{"compound": "hydroxylated α-Al2O3(1-102), with 4.1 terminal OH and 4.1 bridging OH per nm²", "system": "recoil ejection of Al(OH) from the surface, COM kick to Al(OH) along the outward normal, 5 Al-O bonds to slab, group's Al at depth 2.26 Å from topmost atom, A_cell = 1.22 nm², T = 0 K", "method": "r2SCAN molecular dynamics", "remark": "not checked against measurements", "estimated final outward KE of escaped Al(OH) following a recoil of 20.88 eV [eV]": 1.87, "estimated final outward KE of escaped Al(OH) following a recoil of 22.17 eV [eV]": 4.40}